Simulation summary

vdW-DF3-opt2 gives NaZn2AlS4 (I-42m) a shear modulus (Hill average) of 19.91 GPa, a Young's modulus (Hill average) of 53.85 GPa, an elastic constant C11 of 84.45 GPa, an elastic constant C12 of 50.89 GPa and an elastic constant C13 of 53.34 GPa.

DFT-PBEsol predicts that Ir2ZnAl (P4/mmm) has a resistivity times mean free path, ρλ (in the basal plane) of 10.54 10⁻¹⁶ Ω m², a resistivity times mean free path, ρλ (along c) of 12.47 10⁻¹⁶ Ω m², a Poisson's ratio (Hill average) of 0.288, a longitudinal speed of sound in a polycrystal of 5.211 km/s, a transverse speed of sound in a polycrystal of 2.843 km/s and an elastic Debye temperature of 398.0 K.

PET-OMAD-S+D3(BJ) (machine-learned potential) predicts that Mg2SSe (R-3m) (-0.5% biaxial strain in the (0001) plane) has a lowest optical phonon at the zone centre (negative if imaginary) of 147.2 cm⁻¹, a mean lattice thermal conductivity at 300 K of 8.157 W/(m K), a lattice thermal conductivity across the c axis at 300 K of 7.642 W/(m K), a lattice thermal conductivity along the c axis at 300 K of 9.186 W/(m K) and a mean lattice thermal conductivity at 300 K with a single isotope of each element of 8.465 W/(m K).

HISS gives CuPt (Pmma) a calculated band gap of 0.00 eV.

DFT-PBEsol gives TiSi3C4 (R3m) a calculated band gap of 1.13 eV.

DFT-PBEsol predicts that γ′-Pt3Al (+1.6% biaxial strain in the (110) plane, other dimensions held) has a lowest optical phonon at the zone centre (negative if imaginary) of 88.47 cm⁻¹.

DFT (r2SCAN) predicts that HfSn2GeO8 (Cmm2) has a calculated band gap of 2.57 eV.

DFT (r2SCAN) gives ScSbFe2O6 (R3) (on the lattice of ScSbNi2O6) a mean distance to the nearest neighbour of 1.993 Å and a mean distance from the Fe site to its 6 nearest neighbours of 2.115 Å.

mBEEF gives ZrNbGe2Sb2 (P4mm) an energy of formation of -0.53 eV per atom.

DFT (r2SCAN) predicts that Ru2AuAl3 (Cmmm) has a volume of 13.9 Å³ per atom.

DD-RSH-CAM predicts that CsTlIn2Cl4 (P2/m) has a calculated band gap of 3.92 eV.

DFT (LDA) gives B2 NiAl (Pm-3m) (remark: without LO-TO splitting) a top optical phonon of 309 cm⁻¹.

DFT-PBEsol gives Cs3RbK2Au3Cl3 (Cm) a bulk modulus of 13 GPa.

MACE-MPA-0+D3(BJ) (machine-learned potential) gives Cu2CdGeTe4 (I-42m) (at 1.5 GPa) a volume of 27.6 Å³ per atom.

DFT (r2SCAN) predicts that Zn3Ge (Pm-3m) has a density of states within about 0.2 eV of the Fermi level of 0.320 states/eV per atom, a Drude plasma energy (mean over directions) of 10.50 eV and a resistivity times mean free path, ρλ (mean over directions) of 6.775 10⁻¹⁶ Ω m².

DFT (r2SCAN) gives PdIn (Pm-3m) a volume of 17.5 Å³ per atom.